DFT results

With PBEsol, we obtain for LaGa6Al in P4/mmm (+1% uniaxial strain along [110]) (remark: doubtful) a density of states within about 0.2 eV of the Fermi level of 0.379 states/eV per atom and an energy relative to the unstrained cell of -0.313 meV/atom.
Calculations on Mn3P4 in Immm with PBEsol yield a density of states within about 0.2 eV of the Fermi level of 0.586 states/eV per atom, a spin polarisation near the Fermi level of -0.71 % and a largest spin moment on one atom of 3.413 μB.
With r2SCAN, we obtain for TiPtGe2 in Pmc21, orthorhombic (-1.5% uniaxial strain parallel to [010]) a density of states within about 0.2 eV of the Fermi level of 0.489 states/eV per atom.
With r2SCAN, we obtain for Y2Ni2CGe2 in C2/m, monoclinic (at 4 gigapascals) a density of states within about 0.2 eV of the Fermi level of 0.607 states/eV per atom.
With HSE06, we obtain for UCoGa5 in P4/mmm, tetragonal (+3% uniaxial strain parallel to [001]) a density of states within about 0.2 eV of the Fermi level of 0.287 states/eV per atom, an energy relative to the unstrained cell of 7.224 meV/atom and a uniaxial stress, positive in tension of 4.895 GPa.
Calculations on In4NAs3 in P3m1, trigonal with WC yield a density of states within about 0.2 eV of the Fermi level of 0.102 states/eV per atom.
With optB88-vdW, we obtain for SrIr2P2 in I4/mmm, tetragonal (-3% uniaxial strain parallel to [110]) a density of states within about 0.2 eV of the Fermi level of 0.401 states/eV per atom.
With HSE03, we obtain for Ta6PdPt in Pm-3, cubic a density of states within about 0.2 eV of the Fermi level of 0.844 states/eV per atom.
With LDA, we obtain for In2Pb5 in R-3m, rhombohedral a density of states within about 0.2 eV of the Fermi level of 0.506 states/eV per atom.
With PBEsol, we obtain for WRu4NiAl2 in R-3m, rhombohedral (-2.4% equibiaxial strain in (10-10)) a density of states within about 0.2 eV of the Fermi level of 0.687 states/eV per atom, an energy relative to the unstrained cell of 23.34 meV/atom and a mean in-plane stress, positive in tension of -12.05 GPa.
With r2SCAN, we obtain for Ba2Zn7Ge in P-4m2, tetragonal (with the lattice vectors of Ba2Zn7Cd) a density of states within about 0.2 eV of the Fermi level of 0.637 states/eV per atom.
With OFR2, we obtain for ZrTaSe2Te2 in P-3m1, trigonal (at 2 gigapascals) a density of states within about 0.2 eV of the Fermi level of 0.476 states/eV per atom.
Calculations on Ta5Ag in C2/m, monoclinic with PBEsol yield a density of states within about 0.2 eV of the Fermi level of 0.827 states/eV per atom.
Calculations on TiMn2In in P4/mmm with PBEsol (remark: doubtful) yield a density of states within about 0.2 eV of the Fermi level of 0.521 states/eV per atom, a mean Fermi velocity of 2.276 10⁵ m/s, a spin polarisation near the Fermi level of -50.86 %, a largest spin moment on one atom of 2.039 μB, a magnetocrystalline anisotropy (positive for an easy axis) of 0.053 meV/atom and a magnetocrystalline anisotropy per volume (positive for an easy axis) of 0.589 MJ/m³.
Calculations on ZrTi2VC4 in C2/m, monoclinic (-1.2% equibiaxial strain in (001)) with r2SCAN (remark: doubtful: the average over energy may be far from the value at the Fermi level itself, and can even change the other way) yield a density of states within about 0.2 eV of the Fermi level of 0.264 states/eV per atom.
With r2SCAN-L, we obtain for 6R-tantalum disulfide (-1.5% equibiaxial strain in (0001)) a density of states within about 0.2 eV of the Fermi level of 0.568 states/eV per atom.